Bi1 Br6 Cs2 Tl1 (Fm-3m), (001) plane strained biaxially by -2.4% / r2SCAN+D3(BJ) / electron effective mass m* 0.26 m_e
InAgSi2O6 (I-42m) / r2SCAN / electron effective mass m* 0.39 m_e
Hf1 O5 W1 (Pmn2₁), under 4 GPa / r2SCAN / electron effective mass m* 0.73 m_e
C4 Si3 Sn1 (Amm2) / revPBE / electron effective mass m* 0.30 m_e
Al1 B5 P6 (P-62m) / rVV10 / electron effective mass m* 0.30 m_e
PbSrNF (R3m) / PBEsol / electron effective mass m* 0.26 m_e
Ga5 N6 Y1 (C2/m) / rev-vdW-DF2 / electron effective mass m* 0.12 m_e
SnMgSiGeN4 (Cm), +1% biaxial strain in the (001) plane / PBEsol / electron effective mass m* 0.60 m_e